Computed values

crystal  symmetry  system  theory  remark  integrated spin magnetization in the atom's Voronoi volume [electrons]
zinc-blende SiGe  F-43m  Mn on Si's site, an ordered alloy, charge +1, spin 1, about Td symmetry, nucleus: Si with 4 Ge at 2.40 Å, 5.55 Å from the atom with the most spin, mean of 6 alike  HSE06  may be spin-contaminated  -0.001